Simulation summary

formula	space group	system	method	remark	result	measured
CaAgMnCl6	P-31c	-	DFT-r2SCAN	-	Curie temperature 255 K; magnon bandwidth 56 meV; spin wave stiffness 387 meV Å²; exchange stiffness 2.9 pJ/m	-
MgTiSiO5	Cc	electrons as charge carriers	HSE06 + spin-orbit coupling	-	Seebeck coefficient at 900 K (doping 1e+18 per cm³) -822 μV/K; Seebeck coefficient at 900 K (doping 1e+19 per cm³) -623 μV/K; Seebeck coefficient at 900 K (doping 1e+20 per cm³) -425 μV/K; Seebeck coefficient at 900 K (doping 1e+21 per cm³) -230 μV/K	-
Gd2AuAl6Si4	R-3m	-	DFT-r2SCAN	-	quadrupole coupling size (Au) 103 MHz; highest NQR line (Au) 51.3 MHz	-
TiMnGe	P-62m	-	r²SCAN + spin-orbit coupling	-	magnetic anisotropy constant 0.12 MJ/m³; magnetic anisotropy energy 0.034 meV per magnetic atom; magnetic anisotropy field 0.45 T; magnetic hardness parameter 0.59; bound on the energy product 86 kJ/m³	-
AgIO3	Pca21	on the r2SCAN+rVV10 structure	G0W0@r²SCAN	-	calculated least direct gap 4.45 eV	band gap = 3.4 eV (approximate value)
CaPt2Zn3	P6/mmm	-	DFT-r2SCAN	-	field gradient Vzz (Pt) 16.1 ×10²¹ V/m²; field gradient's asymmetry (Pt) 0.43	-
Al2Mo3O12	Pbcn	holes	DFT-HSE06	-	highest power factor over relaxation time (300 K) 7.3 ×10¹⁰ W/(m K² s); highest power factor over relaxation time (600 K) 11 ×10¹⁰ W/(m K² s)	-
Sc2Mg2Ir4B	I4/mmm	193Ir Mössbauer spectrum	DFT-r2SCAN	-	quadrupole splitting (Ir) 5.13 mm/s; field gradient Vzz (Ir) 33.2 ×10²¹ V/m²; field gradient's asymmetry (Ir) 0.14	-
AuRhS2	R-3m	197Au Mössbauer spectroscopy	DFT-r2SCAN	-	quadrupole splitting (Au) -5.14 mm/s; field gradient Vzz (Au) -48.5 ×10²¹ V/m²; field gradient's asymmetry (Au) 0.00	-
LiCoAs	P4/nmm	-	DFT-r2SCAN	-	wavelength (dip in reflectance) 470 nm; reflectance (dip in reflectance) 38 %	-
Sc3Au2Ga4	C2/m	-	DFT-r2SCAN	-	field gradient Vzz (Au) 34.2 ×10²¹ V/m²; field gradient's asymmetry (Au) 0.17; quadrupole coupling size (Au) 453 MHz; highest NQR line (Au) 227 MHz	-
Co5Ni4Pt4	I4/m	-	DFT-r2SCAN	-	field gradient Vzz (Pt) 4.63 ×10²¹ V/m²; field gradient's asymmetry (Pt) 0.28	-
Li4TaNb3O12	R3	F_O defect, 9b site (0.01, 0.38, 0.47), under growth conditions most favorable to the defect	r²SCAN with HSE06 band edges	further charges may be stable	formation energy with Fermi level in mid gap -1.06 eV	-
Sc2Mg3Fe2	Cmmm	-	DFT-r2SCAN	-	fastest magnon speed 32 km/s; slowest magnon speed 25 km/s	-
TiCoIrAl	F-43m	-	r²SCAN + spin-orbit coupling	-	orbital moments (spins along c, Co) 0.027 μB; orbital moments (spins along c, Ir) 0.018 μB; orbital moments (spins along a, Co) 0.029 μB; orbital moments (spins along a, Ir) 0.007 μB	-
Rb2MoO2F4	Ama2	V_O defect	DFT-HSE06	further charges may be stable	transition level above valence band (+1/0) 4.16 eV; transition level below conduction band (+1/0) 0.96 eV	-
Cr2S2BrCl	Pmm2	-	r²SCAN+rVV10	-	spin wave stiffness 43 meV Å²; exchange stiffness 0.82 pJ/m	-
Ag2S	Cmcm	-	GW (G0W0@r²SCAN)	-	calculated band gap 2.23 eV	Ag2S (P21/c): band gap = 1.1 eV (approximate value)
NH4La(SO4)2	P21/m	holes	HSE06 + spin-orbit coupling	The holes are so heavy that they may hop rather than move in bands, which the calculation assumes	highest power factor over relaxation time (300 K) 7.9 ×10¹⁰ W/(m K² s)	-
Hf2ZrMn9	R-3m	-	r²SCAN + spin-orbit coupling	-	orbital moments (spins along a, Hf) -0.024 μB; orbital moments (spins along [0.50 1 −0.19], Hf) -0.028 μB	-
triclinic NbS3	-	-	r²SCAN+rVV10 and r²SCAN	-	hole polaron mass 1.8 m_e	-
ordered Hf0.25Ti0.75O2	P-1	Cl_O defect, 2i site at (0.42, 0.63, 0.65), under the growth conditions most favorable for the defect	r²SCAN with HSE06 band edges	further charges may be stable	formation energy with Fermi level in mid gap 0.85 eV	-
Ti2IrAu	P4/mmm	-	DFT-r2SCAN	-	quadrupole coupling size (Ir) 48.3 MHz; highest NQR line (Ir) 24.2 MHz; field gradient Vzz (Au) -2.55 ×10²¹ V/m²; field gradient's asymmetry (Au) 0.00; quadrupole coupling size (Au) 33.7 MHz; highest NQR line (Au) 16.9 MHz	-
WN(10-10) (P-6m2) on top of MgIn2S4(100) (Fd-3m)	-	-	r²SCAN+rVV10	this method failed a lab check: work of separation	work of separation 0.89 J/m²	-
PtCu4Ga	P-3m1	-	DFT-r2SCAN	-	field gradient Vzz (Pt) -0.98 ×10²¹ V/m²; field gradient's asymmetry (Pt) 0.00	-
Sc4RhIr2	R-3m	-	DFT-r2SCAN	-	field gradient Vzz (Ir) -2.37 ×10²¹ V/m²; field gradient's asymmetry (Ir) 0.00; quadrupole coupling size (Ir) 46.7 MHz; highest NQR line (Ir) 23.4 MHz	-
Ba3Sc2S6	I4/mmm	-	r²SCAN + spin-orbit coupling	-	undoped Seebeck coefficient (a, 600 K) 231 μV/K; undoped Seebeck coefficient (c, 600 K) -1380 μV/K	-
Cr2Fe5	I4/mmm	-	r²SCAN + spin-orbit coupling	-	magnetic anisotropy constant -1.06 MJ/m³; magnetic anisotropy energy -0.080 meV per magnetic atom	-
In2BiSb	I-42d	-	r²SCAN+rVV10	-	states at Fermi level with spin-orbit coupling 0.011 per eV per atom	-
K2RaIrO4	I-4m2	-	DFT-r2SCAN	-	field gradient's asymmetry (O) 0.07	-
Hf3O3N2	Cmcm	V_O defect, 8f position, fractional coordinates 0, 0.04, 0.12, synthesis conditions most favouring the defect	r²SCAN with HSE06 band edges	further charges may be stable	formation energy with Fermi level at valence band top (charge +2) -2.69 eV; formation energy with Fermi level at valence band top (charge +1) -0.58 eV; formation energy with Fermi level at valence band top (charge 0) 2.15 eV; formation energy with Fermi level at valence band top (charge -1) 6.29 eV	-
MgHg2Te3	Cmc21	-	r²SCAN+rVV10	-	field gradient Vzz (Hg) -1.12 ×10²¹ V/m²; field gradient's asymmetry (Hg) 0.52	-